Calculated properties

We ran r2SCAN on CoCrS3 [P21/m] (at 300 K) and found that its median speed (heat carriers along the best direction) is 2.5 km/s and its median lifetime (heat carriers along the best direction) is 9.7 ps. We ran r2SCAN on LaAuOSe [Cmme] (at 300 K) and found that its median speed (heat carriers along the best direction) is 1.5 km/s and its median lifetime (heat carriers along the best direction) is 5.4 ps.